amorphous InGaZnO4 with a low mass density of 5.24 g cm⁻³, In atom (neighbours O at 2.14, 2.15, 2.20, 2.20, 2.35 and 2.59 Å; nearest metal Ga at 3.00 Å; 5.25 Å from the defect) at an O vacancy (charge +1; the missing O was bonded to 2 Ga and 1 Zn; nearest metals Ga at 1.7 Å, Ga at 1.8 Å, Zn at 3.3 Å, Ga at 3.9 Å and In at 3.9 Å)
functional: r²SCAN
remark: a learned potential made the glass; this form is never the stable one in HSE06
net s spin on the atom (in its PAW sphere): 0.001 electrons
net p spin on the atom (in its PAW sphere): 0.001 electrons
net d spin on the atom (in its PAW sphere): 0.001 electrons